Computed values

HSE06 ΔSCF on r2SCAN+rVV10 geometries gives a surface Hf atom (bonded to 4 O, 2 F and H; 1.1 Å below the adsorbate-free surface's top heavy atom) beside intact adsorbed Si2H6 on fluorinated m-HfO2(001) with 7.6 bridging F/nm² (coverage 0.95 per nm²) (remark: its lab check passed, but had no case like this; one of several forms of this termination; the surface is metastable, as it has a lower form; its calibration, in a metal, may not carry over; less sure for a transition metal in a compound) a Hf 4f7/2 core-level binding energy (CLBE, from the surface's pre-adsorption vacuum level, aligned to one measured peak) of 22.69 eV.